1. GeSb2Se2Te2 (space group #160), atomically thin sheet, N = 2 layers: rev-vdW-DF2 mean distance to the nearest neighbour 2.877 Å, height between the outermost atoms 24.43 Å, mean spacing of the layers 13.51 Å